Simulation summary

crystal & symmetry & system & method & result \\
\hline
trigonal Cr$_2$MoVN$_4$ & P3m1 & P3m1 order with 4% unlike pairs & PET-OMat-S (machine-learned potential) & E$_{form}$ -0.70 eV atom⁻¹ \\
monoclinic AlGaN$_2$ & P2$_1$/m & - & RPA@r2SCAN & E$_{form}$ 0.11 eV atom⁻¹ \\
orthorhombic CuGe & Immm & - & BEEF-vdW & density of states within about 0.2 eV of the Fermi energy 0.328 states/eV per atom; average electron speed at the Fermi level 8.044 10⁵ m/s \\
tetragonal ZrPt$_6$Cu & P4/mmm & - & LDA & reflectance (589 nm) 63.13 %; n(589 nm) 4.599; Im(ñ) at 589 nm 4.306; n(193 nm) 1.395; Im(ñ) at 193 nm 1.856 \\
orthorhombic Mg$_4$SSe$_3$ & Amm2 & +1.2% biaxial strain in the (001) plane & r2SCAN & m$_e$* 0.24 m₀ \\
orthorhombic ScGe$_2$ & Cmcm & +2.25% shear strain between [100] and [001] & v2-sregTM & density of states within about 0.2 eV of the Fermi energy 0.395 states/eV per atom \\
trigonal Cu$_3$In$_2$ & P-3m1 & - & PBEsol & E$_{form}$ 0.01 eV atom⁻¹ \\
tetragonal SrPd$_2$Si$_2$ & P4/nmm & +1.12% shear strain between [001] and [110] & r2SCAN & average nearest-neighbor distance 2.630 Å; shortest bond length from Sr to its first coordination sphere 3.265 Å; maximum first-shell Sr–neighbour separation r$_{max}$ 3.791 Å \\
spinel ZnTi$_2$O$_4$ & - & -2% biaxial strain in the (111) plane & r2SCAN & lattice parameter a 8.415 Å; ρ$_{calc}$ 5.024 g/cm^3; average nearest-neighbor distance 1.968 Å; shortest bond length from O to its first coordination sphere 1.936 Å; maximum first-shell O–neighbour separation r$_{max}$ 2.040 Å; out-of-plane strain ε$_⊥$ for the (111) orientation 2.368 % \\
tetragonal CsRbK$_2$Ca$_4$Bi$_4$ & I4mm & - & HSE06 & calculated band gap 1.38 eV \\
cubic Au$_2$ZnIn$_3$ & Pn-3m & - & MACE-MPA-0 (machine-learned potential) & compression modulus 56 GPa \\
tetragonal CaAgZnSi$_2$ & I-4m2 & - & PBEsol & average volume per atom 17.9 Å³/atom \\